First-principles data

## C-type Y2O3, Hf–Ca complex (Hf_Y–Ca_Y), charge -1, spin 1/2, on the Y site with 6 O at a mean 2.28 Å and the Y site with 6 O at a mean 2.28 Å, about C1 symmetry, nucleus: Y with 6 O at 2.27 to 2.35 Å, with the most spin
DD-PBE0 on HSE06 geometries results
site spin magnetisation (Voronoi-cell integration): 0.174 electrons

## 2H-AlN, Zr–S complex (Zr_Al–S_N), charge +1, spin 1/2, about Cs symmetry, nucleus: Al with 4 N at 1.86 to 1.90 Å, 3.23 Å from the atom with the most spin, mean of 2 alike
DD-PBE0 on HSE06 geometries results
site spin magnetisation (Voronoi-cell integration): 0.006 electrons

## ferroelectric orthorhombic HfO2, N–Mg complex (N_O–Mg_Hf), charge +2, spin 1/2, on the O site with 3 Hf at a mean 2.10 Å, about C1 symmetry, nucleus: Hf with 6 O at 2.05 to 2.22 Å and 1 N at 2.31 Å, 2.31 Å from the atom with the most spin
DD-PBE0 on HSE06 geometries results
remark: the electron may be partly the host's own
site spin magnetisation (Voronoi-cell integration): 0.006 electrons

## A-type La2O3, Hf–Hf complex (Hf_La–Hf_La), charge +1, spin 1/2, about C1 symmetry, nucleus: La with 7 O at 2.38 to 2.73 Å, 3.99 Å from the atom with the most spin
PBEsol on HSE06 geometries results
remark: this charge is never the stable one
site spin magnetisation (Voronoi-cell integration): 0.009 electrons

## 4H-SiC (P63mc), Re on Si's site, 4H polytype, charge +2, spin 1/2, on the quasi-cubic site of Si, about C1 symmetry, nucleus: Si with 4 C at 1.86 to 1.92 Å, 3.11 Å from the atom with the most spin, mean of 3 alike
DD-PBE0 on HSE06 geometries results
site spin magnetisation (Voronoi-cell integration): 0.023 electrons

## diamond-cubic Ge (Fd-3m), interstitial Ti (Ti_i), at the measured lattice, charge +2, spin 1, about C3v symmetry, nucleus: Ge with 4 Ge at 2.43 to 2.52 Å and 1 Ti at 2.61 Å, 2.61 Å from the atom with the most spin
DD-PBE0 on HSE06 geometries results
site spin magnetisation (Voronoi-cell integration): 0.053 electrons

## HfSiO4 (I41/amd), B on Si's site next to a vacancy of O, charge +2, spin 1/2, about Cs symmetry, nucleus: Hf with 7 O at 2.08 to 2.25 Å, 2.25 Å from the atom with the most spin
PBEsol on HSE06 geometries results
site spin magnetisation (Voronoi-cell integration): -0.008 electrons

## alpha-GaN, Fe–F complex (Fe_Ga–F_N), charge +2, spin 5/2, about Cs symmetry, nucleus: Fe with 3 N at 1.91 to 1.92 Å and 1 F at 2.10 Å, part of the defect and with the most spin
HSE06 results
site spin magnetisation (Voronoi-cell integration): 4.139 electrons
spin-up minus spin-down s occupation in the atom's PAW sphere: 0.032 electrons
atomic p spin population ρ_p (PAW sphere): 0.085 electrons
atomic d spin population ρ_d (PAW sphere): 3.929 electrons

## zincblende GaP, P antisite on the Ga site (P_Ga), charge +1, spin 1/2, about C3v symmetry, nucleus: Ga with 4 P at 2.36 Å, 5.87 Å from the atom with the most spin, mean of 3 alike
DD-PBE0 on HSE06 geometries results
site spin magnetisation (Voronoi-cell integration): 0.008 electrons

## alpha-quartz SiO2 (P3221), Hf on Si's site next to S on O's site, charge -1, spin 1/2, about C1 symmetry, nucleus: Si with 4 O at 1.60 to 1.62 Å, 4.89 Å from the atom with the most spin
DD-PBE0 on HSE06 geometries results
remark: this charge is never the stable one
site spin magnetisation (Voronoi-cell integration): 0.008 electrons

## diamond cubic Si (Fd-3m), substitutional Ag impurity (Ag_Si), charge +1, spin 1, about Cs symmetry, nucleus: Ag with 4 Si at 2.47 to 2.54 Å, part of the defect, 2.49 Å from the atom with the most spin
r2SCAN on HSE06 geometries results
remark: the ground state is unsure
site spin magnetisation (Voronoi-cell integration): 0.289 electrons

## HfZrO4 (Pc), F–Al complex (F_O–Al_Hf), polar orthorhombic phase, Hf and Zr in alternate (001) planes, charge -1, spin 1/2, on the O site with 2 Hf and 1 Zr at a mean 2.11 Å, about C1 symmetry, nucleus: Zr with 7 O at 2.04 to 2.30 Å, 3.55 Å from the atom with the most spin
DD-PBE0 on HSE06 geometries results
site spin magnetisation (Voronoi-cell integration): 0.007 electrons

## zincblende InP (F-43m), C–C complex (C_P–C_P), charge +1, spin 1/2, about Cs symmetry, nucleus: P with 4 In at 2.54 to 2.61 Å, 4.88 Å from the atom with the most spin, mean of 2 alike
HSE06 results
remark: this charge is never the stable one
site spin magnetisation (Voronoi-cell integration): 0.030 electrons
spin-up minus spin-down s occupation in the atom's PAW sphere: 0.004 electrons
atomic p spin population ρ_p (PAW sphere): 0.014 electrons

## cubic diamond (C), substitutional Hg impurity (Hg_C), charge +1, spin 3/2, about Td symmetry, nucleus: C with 4 C at 1.52 to 1.54 Å, 3.66 Å from the atom with the most spin, mean of 12 alike
r2SCAN on HSE06 geometries results
site spin magnetisation (Voronoi-cell integration): 0.011 electrons

## α-Al2O3 (R-3c), Al-site Cr (Cr_Al), charge -2, spin 5/2, about C3 symmetry, nucleus: Al with 6 O at 1.80 to 2.10 Å, 2.87 Å from the atom with the most spin, mean of 3 alike
r2SCAN on HSE06 geometries results
site spin magnetisation (Voronoi-cell integration): 0.007 electrons

## beta-Si3N4 (P63/m), Hf–C complex (Hf_Si–C_Si), charge +1, spin 1/2, about C1 symmetry, nucleus: Si with 4 N at 1.73 to 1.74 Å, 1.73 Å from the atom with the most spin
HSE06 results
site spin magnetisation (Voronoi-cell integration): 0.009 electrons
spin-up minus spin-down s occupation in the atom's PAW sphere: -0.003 electrons
atomic p spin population ρ_p (PAW sphere): -0.005 electrons
atomic d spin population ρ_d (PAW sphere): 0.009 electrons

## ZB GaAs, interstitial Fe (Fe_i), charge +2, spin 2, about C3v symmetry, nucleus: Ga with 4 As at 2.43 to 2.54 Å and 1 Fe at 2.86 Å, 2.86 Å from the atom with the most spin, mean of 3 alike
PBEsol on HSE06 geometries results
site spin magnetisation (Voronoi-cell integration): 0.021 electrons

## wurtzite ZnO (P63mc), Cu on Zn's site next to S on O's site, charge 0, spin 1/2, about Cs symmetry, nucleus: Cu with 3 O at 1.91 to 2.12 Å and 1 S at 2.22 Å, part of the defect and with the most spin
HSE06 results
site spin magnetisation (Voronoi-cell integration): 0.705 electrons
spin-up minus spin-down s occupation in the atom's PAW sphere: 0.006 electrons
atomic p spin population ρ_p (PAW sphere): 0.008 electrons
atomic d spin population ρ_d (PAW sphere): 0.683 electrons

## baddeleyite (ZrO2), Ta–Sr complex (Ta_Zr–Sr_Zr), charge 0, spin 1/2, about C1 symmetry, nucleus: Zr with 7 O at 2.04 to 2.31 Å, 3.91 Å from the atom with the most spin
DD-PBE0 on HSE06 geometries results
remark: this charge is never the stable one
site spin magnetisation (Voronoi-cell integration): 0.006 electrons

## rutile SnO2, Zn–Ga complex (Zn_Sn–Ga_Sn), charge -2, spin 1/2, about Cs symmetry, nucleus: Sn with 6 O at 1.99 to 2.11 Å, 3.71 Å from the atom with the most spin
r2SCAN on HSE06 geometries results
site spin magnetisation (Voronoi-cell integration): 0.000 electrons

## zincblende SiGe (F-43m), Si-site Fe (Fe_Si), an ordered alloy, charge -2, spin 2, about Td symmetry, nucleus: Si with 4 Ge at 2.38 to 2.40 Å, 3.94 Å from the atom with the most spin, mean of 12 alike
HSE06 results
site spin magnetisation (Voronoi-cell integration): 0.025 electrons
spin-up minus spin-down s occupation in the atom's PAW sphere: 0.002 electrons
atomic p spin population ρ_p (PAW sphere): 0.008 electrons
atomic d spin population ρ_d (PAW sphere): 0.002 electrons

## monoclinic InGaZnO4 (P2/m), W–Li complex (W_In–Li_Zn), Ga and Zn ordered in rows, charge +1, spin 1/2, on the In site with 6 O at a mean 2.19 Å, about C1 symmetry, nucleus: W with 6 O at 1.85 to 2.08 Å, part of the defect and with the most spin
HSE06 results
remark: sensitive to the k-mesh
site spin magnetisation (Voronoi-cell integration): 0.769 electrons
spin-up minus spin-down s occupation in the atom's PAW sphere: 0.069 electrons
atomic p spin population ρ_p (PAW sphere): 0.002 electrons
atomic d spin population ρ_d (PAW sphere): 0.740 electrons
f-electron spin density integrated over the atomic PAW sphere: 0.001 electrons

## β-Ga2O3 (C2/m), C on O's site next to Ti on Ga's site, charge 0, spin 1/2, on the Ga site with 6 O at a mean 2.00 Å and the O site with 3 Ga at a mean 1.87 Å, about Cs symmetry, nucleus: Ti with 1 C at 1.91 Å and 5 O at 1.92 to 2.15 Å, part of the defect, 1.91 Å from the atom with the most spin
DD-PBE0 on HSE06 geometries results
remark: this charge is never the stable one
site spin magnetisation (Voronoi-cell integration): 0.123 electrons

## cubic MgO (Fm-3m), Ti–Sc complex (Ti_Mg–Sc_Mg), charge 0, spin 3/2, about C2v symmetry, nucleus: Ti with 6 O at 2.17 to 2.23 Å, part of the defect and with the most spin
PBEsol on HSE06 geometries results
site spin magnetisation (Voronoi-cell integration): 1.837 electrons